Calculations on an O atom (neighbours Zn at 1.98 Å (which has 4 O), In at 2.19 Å (6 O), In at 2.23 Å (5 O), In at 2.24 Å (6 O); 2.63 Å from the defect) at an O vacancy holding one H (charge +1; as H on metal; the missing O was bonded to 2 In and 2 Zn; nearest metals Zn at 1.9 Å, In at 2.0 Å, In at 2.4 Å, Zn at 2.5 Å and Zn at 3.8 Å) in am-InGaZnO₄ with r²SCAN ΔSCF (remark: not checked against measurements; a learned potential made the glass; without the cell's charged background, about 0.2 eV higher per unit of positive charge) yield a core-electron binding energy shift ΔCEBE of O 1s from the O mean in the defect-free film of -0.13 eV.